{"compound": "fourth transition state in the aqueous oxidation of the Ge-S bond of GeH2(OH)-SGeH3 (a cluster model of GeS2) by H2O2", "system": "3 further explicit waters, etchant at 1 mol/L, multistep oxidation; at this point: Ge-S breaks and H transfer", "method": "B3LYP-D4/C-PCM", "Ge-S distance (bond to the leaving group) [Å]": 2.810, "magnitude of the imaginary frequency [cm-1]": 833}